Calculated properties

## Ge₃Sb₆Se₂STe₉, 2D slab
PBEsol results
remark: doubtful: the cell and its end members may not have kept one structure
mixing energy relative to isostructural GeSb₂SeTe₃ and GeSb₂STe₃ sheets: 1.880 meV atom⁻¹